Computed values

| Crystal | Case | Method | Remark | Result |
|---|---|---|---|---|
| Si(100)-(2×1), with one H on each dimer atom | band of the C-H stretch of CH2 bonded to C and N (the higher in wavenumber of 2 such; one mode per cell) at the reacting site after the step Si-H* + Hf(NEtMe)4 → Si-NEtMe* + HfH(NEtMe)3, 1.2 nm² cell | DFT (PBEsol) | not checked against measurements; the product may have lower forms | infrared band strength per cell for out-of-plane polarisation 5.0 km/mol |
| a-InGaZnO4 with 6.9 surface OH sites per nm² | band of the W-F stretch of F bonded to W (mixed with the bend of OH bonded to two Zn; the lower in wavenumber of 2 such; one mode per cell) at the reacting site before the step O-H* + O-WF5* → (O)2WF4* + HF (earlier: WF6 binds at O-H and loses F as HF), 1.2 nm² cell | r2SCAN+rVV10 | not checked against measurements; one small patch, and a learned potential made the glass | infrared band strength per cell for out-of-plane polarisation 5.8 km/mol |
| α-cristobalite SiO2(101) surface with 4.9 single silanol groups per nm² | band of the O-H stretch of OH bonded to Si and Zr (one mode per cell) at the reacting site before the step Zr-O-H* + HfCl4 → Zr-O-HfCl3* + HCl (earlier: ZrCl4 binds at O-H and loses Cl as HCl, then H2O replaces the grafted group's Cl with OH, releasing HCl (three times)), 1.6 nm² cell | DFT (PBEsol) | not checked against measurements; rough, from few k-points | in-plane IR intensity per cell (x + y) 160 km/mol |
| Ru(0001), with a quarter layer of O in hcp hollows (2×2) | band of the scissor of CH2 bonded to C and two Ru (mixed with the antisymmetric deformation of CH3 bonded to C; one mode per cell) at the reacting site after the step ZnEt2 → ZnEt* + Et*, 1.0 nm² cell | rev-vdW-DF2 | not checked against measurements; the product may have lower forms | infrared band strength per cell for out-of-plane polarisation 2.0 km/mol |
| bare Ir(111) | band of the bend of CH bonded to two C and Ir (mixed with the C-C stretch of CH bonded to two C and Ir; the 4th highest in wavenumber of 5 such; 4 modes per cell) at the reacting site after the step RuCp2 → Ru(C5H5)* + C5H5*, 1.0 nm² cell | rev-vdW-DF2 | not checked against measurements; the product may have lower forms | infrared band strength per cell for out-of-plane polarisation 0.1 km/mol |
| β-Si3N4(10-10) surface terminated with 4.5 NH2 and 4.5 NH per nm² | band of the scissor of NH2 bonded to Si (4 modes per cell) at the reacting site after the step N-H* + HfCl4 → N-HfCl3* + HCl, 1.3 nm² cell | DFT (PBEsol) | not checked against measurements; the product may have lower forms; rough, from few k-points | in-plane IR intensity per cell (x + y) 42 km/mol |
| hydroxylated α-Al2O3(0001) surface with 15.3 bridging OH groups per nm² | band of the O-H stretch of hydrogen-bonded OH bonded to two Al and Hf (the lower in wavenumber of 2 such; one mode per cell) at the reacting site after the step O-H* + Hf(OMe)4 → O-Hf(OMe)3* + MeOH, 1.4 nm² cell | DFT (PBEsol) | not checked against measurements; the product may have lower forms; rough, from few k-points | in-plane IR intensity per cell (x + y) 270 km/mol |
| clean GaAs(110) slab | band of the antisymmetric C-H stretch of CH3 bonded to N (the lower in wavenumber of 2 such; 2 modes per cell) at the reacting site after the step SiMe3(NMe2) → SiMe3* + NMe2*, 1.4 nm² cell | rev-vdW-DF2 | not checked against measurements; the product may have lower forms | infrared band strength per cell for out-of-plane polarisation 69 km/mol |
| clean Mo(110) surface | band of the symmetric Mo-N stretch of NH2 bonded to two Mo (one mode per cell) at the reacting site before the step NH2* → NH* + H* (earlier: NH2 is adsorbed alone), 1.1 nm² cell | rev-vdW-DF2 | not checked against measurements | infrared band strength per cell for out-of-plane polarisation 0.7 km/mol |
| hydroxylated monoclinic HfO2(-111), with 2.3 terminal OH and 2.3 bridging OH per nm² | band of the O-H stretch of OH bonded to Hf (one mode per cell) at the reacting site before the step O-H* + Ru(EtCp)(dmpd) → O-Ru(EtCp)* + Hdmpd (dmpd = 2,4-dimethylpentadienyl), 1.3 nm² cell | rev-vdW-DF2 | not checked against measurements | infrared band strength per cell for out-of-plane polarisation 12 km/mol |